Calculated properties

formula & symmetry & functional & ωp [eV] & Fermi velocity vF (rms) [×10⁵ m/s] & ρλ [×10⁻¹⁶ Ω m²] & ħω_p,min [eV] & max. plasma freq. [eV] & resistivity scaling figure of merit ρλ for the best axis [×10⁻¹⁶ Ω m²] \\
\hline
ScMn2B2 & I4/mmm & DFT-r2SCAN & 3.79 & 3.90 & 13.9 & 2.32 & 4.34 & 10.6 \\
monoclinic Cu2Rh2Ni5 & C2/m, #12 & DFT-r2SCAN & 4.65 & 3.38 & 10.7 & 4.24 & 4.93 & 9.69 \\
NbMn2Co3 & Cmmm & DFT-r2SCAN & 2.67 & 3.07 & 23.2 & 2.60 & 2.71 & 21.9 \\
monoclinic VMn2Tl3Se6 & C2/m, #12 & DFT-r2SCAN & 1.94 & 3.07 & 44.5 & 1.80 & 2.13 & 38.3 \\
tetragonal Ga9AgY2 & P4/mmm, #123 & DFT-r2SCAN & 5.07 & 8.10 & 16.6 & 3.97 & 5.53 & 14.4 \\
Mg4AgZn2 & R-3m & DFT-r2SCAN & 6.94 & 10.7 & 11.5 & 6.49 & 7.16 & 10.7 \\
monoclinic Al2Pt4Pd3 & C2/m, #12 & DFT-r2SCAN & 4.20 & 4.31 & 13.3 & 3.73 & 4.87 & 10.8 \\
In12Ga6Bi & P-1 & DFT-r2SCAN & 4.62 & 7.22 & 17.9 & 4.13 & 5.07 & 15.4 \\